Within r²SCAN+SOC + Boltzmann transport with a constant relaxation time, Ni3Sb [Pmmn] (r2SCAN structure, axes a < c < b) (remark: the same calculation in r2SCAN missed its lab check on Hall coefficients for a constant mean free path) is found to have a weak-field ordinary Hall coefficient at 295 K with the magnetic field along the a axis of 1.55 ×10⁻¹⁰ m³/C, an ordinary RH at 295 K (H ∥ b, low-field limit, negative if electron-like) of -0.385 ×10⁻¹⁰ m³/C, a normal Hall coefficient at 295 K in a weak magnetic field parallel to c (negative for n-type conduction) of 0.171 ×10⁻¹⁰ m³/C and a direction-averaged initial slope dρ_H/dB of the ordinary Hall resistivity at 295 K (negative if electron-like) of 0.445 ×10⁻¹⁰ m³/C.
interstitial O at the Σ7 (321)[-111] symmetric tilt grain boundary in CsCl-type NiAl (1 solute atom per 0.92 nm²) was studied in DFT (PBEsol) (remark: not checked against measurements), where its solute-induced change in the work of separation per solute atom in the Rice-Wang model, solute staying where cleavage leaves it (negative = embrittling) equals -1.00 eV.
The magnesium recoil atom in magnesium oxide [Fm-3m] (PKA bonded to 6 O, 184-atom supercell, T = 0 K, recoil about 3° off [211] and 37° from the direction to a bonded neighbor, impact parameter 1.1 Å with the O atom 3.5 Å ahead, single trajectory at a PKA energy of 56.3 eV) was studied in r²SCAN molecular dynamics, where its kinetic energy of the primary knock-on atom at 3.19 fs equals 53.08 eV, its kinetic energy of the primary knock-on atom at 4.81 fs equals 48.53 eV, its kinetic energy of the primary knock-on atom at 7.05 fs equals 41.82 eV, its kinetic energy of the primary knock-on atom at 10.08 fs equals 36.33 eV, its kinetic energy of the primary knock-on atom at 15.51 fs equals 10.47 eV and its kinetic energy of the primary knock-on atom at 22.87 fs equals 3.83 eV.
Within HSE06 hybrid DFT, Mg replacing Zr (MgZr) in baddeleyite (zirconia) (charge -1, spin 1/2, about C1 symmetry, nucleus: Mg with 6 O at 2.02 to 2.23 Å, part of the defect, 2.18 Å from the atom with the most spin) (remark: this charge is never the stable one) is found to have a ²⁵Mg quadrupolar coupling constant CQ of 5.03 MHz, an EFG asymmetry (Vxx − Vyy)/Vzz of 0.21, a local spin population from Voronoi analysis of -0.004 electrons, a s contribution to the site's PAW-sphere spin magnetisation of -0.001 electrons and a PAW-sphere p spin population of the atom of -0.001 electrons.
Within RPBE//rev-vdW-DF2, the reaction Al(acac)(CH3)* → Al(acac)* + CH3* on Al/Rh-terminated RhAl(110) (acac: acetylacetonate) is found to have an Ea from the adsorbed reactant of 0.18 eV.
Within ωB97M-V//ωB97X-D3(BJ), the dissociation of an isolated ReS2 molecule into ReS and S⁻ upon capture of a free electron (remark: not checked against measurements; a ground state's spin is unsure) is found to have a thermochemical reaction threshold ΔE(0 K) of 2.87 eV.
antipolar orthorhombic (Pbca) ZrO2 doped with 18.8 cat.% Yb, charge-compensated by oxygen vacancies on 4.69% of the O sites (zero stress, one Zr26Yb6O61 special quasirandom structure (SQS)) was studied in DFT (PBEsol) (remark: not checked against measurements; a more distorted form of the stress-free antipolar phase is lower), where its smallest pseudocubic lattice constant equals 5.111 Å, its intermediate pseudocubic lattice parameter equals 5.116 Å and its long-axis lattice parameter of the pseudocubic cell equals 5.218 Å.
The Fe interstitial (Fe_i) in 2H-molybdenum disulfide (Δμi = 0 for all elements, relative to the elemental phases) was studied in rev-vdW-DF2 with HSE06 band edges (remark: a lower state may be missing; not checked against measurements), where its midgap formation energy equals 1.68 eV and its energetically most favorable charge state, Fermi level halfway between VBM and CBM equals 0.00 e.
wurtzite Al0.67Sc0.33N with silicon substituted on 12.5% of cation sites and a compensating cation-vacancy concentration of 4.17% of cation sites (zero stress, one Al24Sc16Si6N48 special quasirandom structure (SQS)) was studied in r²SCAN+rVV10, where its effective coordination number of aluminum equals 3.9, its average bond distance of Al to its bonded neighbors equals 1.901 Å, its effective coordination number of scandium equals 4.0, its average bond distance of Sc to its bonded neighbors equals 2.076 Å, its effective coordination number of silicon equals 3.9 and its average bond distance of Si to its bonded neighbors equals 1.769 Å.
Within PBE0-D3(BJ), the gas-phase reaction GeCl4(PMe3) → GeCl4 + PMe3 (remark: not checked against measurements) is found to have a BDE at 298 K of 47.9 kJ/mol and a ΔrS(298 K, 1 bar) of 158 J/(mol K).
gaseous GaMe(Me-amd) (name: (N,N'-dimethylacetamidinato)(methyl)gallium) was studied in ωB97X-D3(BJ), where its Ga(center)–C(ligand) distance equals 1.994 Å, its Ga(center)–N(ligand) distance equals 2.036 Å, its angle C-Ga-N equals 113 ° and its N-Ga-N bond angle equals 65 °.
Tetrakis(dimethylamido)hafnium adsorbed on a full inhibitor layer of acetic acid (bound by AcOH → C2H3O* + O* + ½ H2; 3.9 per nm²) on Mo(110) (clean surface) (1.54 nm² supercell) was studied in rev-vdW-DF2//r²SCAN+rVV10 (remark: not checked against measurements), where its molecular adsorption energy (negative if bound) equals -0.76 eV.
The reaction [C7H17NO2Si]H* + Ru(EtCp)2 → [C7H17NO2Si]Ru(EtCp)* + EtCpH (Ru(EtCp)2 = bis(ethylcyclopentadienyl)ruthenium) at a full inhibitor layer of (3-aminopropyl)triethoxysilane (bound by APTES + H* → SiC7H18NO2* + C2H6O; 1.4 per nm²) on amorphous SiO2 with 4.1 OH per 100 Å² of surface (1.45 nm² supercell) was studied in optB88-vdW//r²SCAN+rVV10 (remark: not checked against measurements; one patch of a glass that a learned potential made; the separated products may be too high; the slab has a lower form), where its ΔE_rxn (separated reactants → separated products) equals 2.17 eV.
Within r2SCAN meta-GGA, cobalt interstitial in amorphous SiO2 (q = +1 e, averaged over the simulation cells) (remark: a learned potential made the glass) is found to have a Bader charge of cobalt (Co) at the beginning of the diffusion hop of 0.82 e, an initial-state total magnetic moment for migration of 2 Bohr magnetons, a distance between Co and the closest neighboring atom in the initial configuration for migration of 2.08 Å and a network deformation energy of the glass in the initial configuration of the diffusion hop of 0.55 eV.
Within r2SCAN meta-GGA, germanium and titanium co-doped Hf0.5Zr0.5O2, monoclinic P21/c polymorph, 3.12% and 3.12% of cation sites respectively (zero stress, one Hf15Zr15GeTiO64 special quasirandom structure (SQS)) (remark: not checked against measurements) is found to have a smallest pseudocubic lattice constant of 5.118 Å, an intermediate pseudocubic lattice parameter of 5.164 Å and a long-axis lattice parameter of the pseudocubic cell of 5.325 Å.
Within rev-vdW-DF2 with HSE06 band edges, La on a lattice site (LaSi) in diamond cubic silicon [Fd-3m] (Δμi = 0 for all elements, relative to the elemental phases) (remark: not converged with the cell's size; not checked against measurements) is found to have a midgap formation energy of 2.39 eV and an energetically most favorable charge state, Fermi level halfway between VBM and CBM of 0.00 e.
the SiH2(OSiH3)–OSiH3 + HF/H3O⁺ reaction in water (Si–O cleavage, cluster model of hydrogen silsesquioxane) (1 M pre-complexed etchant, +3 explicit H2O, associative route) was studied in PBE0-D3(BJ)/SMD//B3LYP-D4 (remark: this method missed its lab check; the change with temperature is unreliable), where its common logarithm of the transition-state theory (TST) rate per bond per second with 1 molar pre-associated etchant at 80 °C equals 1.6.
H loss from adsorbed Mo(NH)Br3 to give MoNBr3* and H* on β-Mo2N(001) with Mo/N termination was studied in r²SCAN+rVV10//rev-vdW-DF2 (remark: the same calculation in rev-vdW-DF2 missed its lab check; the program warned about an electronic state), where its Ea from the adsorbed reactant equals 1.02 eV.
SiH4 adsorbate on θ-TaN(0001) with 100% NH occupancy of the next N layer sites (molecular adsorption, coverage 1.12 nm⁻²) was studied in vdW-DF2 (remark: not checked against measurements; an idealized termination), where its E_slab+ads − E_slab − E_ads,free equals -0.22 eV.
The reaction Hf(NMe2)4 → C8H23HfN4* + H* (by C-H scission; Hf(NMe2)4 = tetrakis(dimethylamido)hafnium) at a full inhibitor layer of (diethylamino)trimethylsilane (bound by SiMe3(NEt2) → SiC7H18N* + ½ H2; 2.0 per nm²) on W(110) (clean surface) (10 Pa gas pressure, 1.48 nm² cell) was studied in transition-state theory on optB88-vdW//r²SCAN+rVV10 (remark: not checked against measurements; an unconfirmed saddle; the inhibitors move aside, over an unknown barrier; with estimated vibrations), where its log10(k_rev/s⁻¹) at 250 °C equals 6.5 and its log10 of the reactive sticking probability at 250 °C equals -14.0.
Within RPBE//rev-vdW-DF2, the reaction HF* → F* + H* on Ni/Si-terminated NiSi(010) (axes b < a < c) (remark: not checked against measurements) is found to have a reaction energy at infinite separation of the adsorbed species of -1.64 eV.
Within PBE0-D3(BJ) on r²SCAN+rVV10 geometries, the reaction Si-CH3 + HCl → Si-Cl + CH4 of one molecule with one Si-CH3 bond in amorphous carbon-doped silicon oxide (SiCOH) with a methyl/Si molar ratio of one third (represented by Si30C10O55H30) (one bond chosen as representative, 1.83 Å long, coordination 3 O + 1 C at the attacked Si and 3 H + 1 Si at the leaving C, angles to the bond at that C 110°, 110°, 112°) (remark: the same calculation in r2SCAN+rVV10 missed its lab check on reaction energies; the glass is a bond-switching model) is found to have a reaction energy ΔE (from the isolated molecule and bare glass, byproduct released as gas, negative if favorable) of -0.93 eV.
Within ωB97M-V//ωB97X-D3(BJ), the dissociation of an isolated CFCl2 molecule into CFCl and Cl⁻ upon capture of a free electron (remark: not checked against measurements) is found to have a thermochemical reaction threshold ΔE(0 K) of -1.10 eV.
Within DFT (PBEsol), t-Hf0.5Zr0.5O2:Sc (P42/nmc) with 6.25% Sc on the cation sublattice and 1.56% charge-compensating V_O on the O sublattice (zero stress, one Hf15Zr15Sc2O63 special quasirandom structure (SQS)) (remark: the same calculation in r2SCAN+rVV10 missed its lab check) is found to have an energy difference from the polar Pca2_1 phase, E − E(Pca2_1) of 32.1 meV per formula unit.